{"formula": "pyrrole adsorbed on bare Rh(111)", "case": "coverage 1.01 per nm², intact", "xc": "rev-vdW-DF2", "d_min(C_ads-Rh_surf) [angstrom]": 2.12}